With r²SCAN on r²SCAN+rVV10 geometries, we obtain for a surface As atom (bonded to 3 Ga, and to Ti of the adsorbate; 0.3 Å below the adsorbate-free surface's top heavy atom) beside the adsorbed product of the step TiCl4 → TiCl3* + Cl* on clean GaAs(110) surface (surface concentration Γ = 0.74 nm⁻²) (remark: the product may have lower forms) a Bader charge of As (ground state) of -0.83 e and a Bader charge of As (with the core hole, counting its charge) of -0.84 e. With DFT (r2SCAN), we obtain for Be on Ga's site next to a vacancy of As in CuAu-I ordered InGaAs2 (space group P-4m2) (In and Ga in alternate (001) planes (the real alloy is mostly random), charge +2) a Bader charge of As (mean over 2 atoms 2.8 Å from the defect's centre) of -1.05 e, a Bader charge of As (one atom 2.9 Å from the defect's centre) of -1.05 e, a Bader charge of In (mean over 2 atoms 3.9 Å from the defect's centre) of 0.66 e, a Bader charge of Ga (one atom 4.0 Å from the defect's centre) of 0.62 e, a Bader charge of Ga (mean over 2 atoms 4.2 Å from the defect's centre) of 0.69 e and a Bader charge of As (mean over 4 atoms 4.4 Å from the defect's centre) of -0.68 e.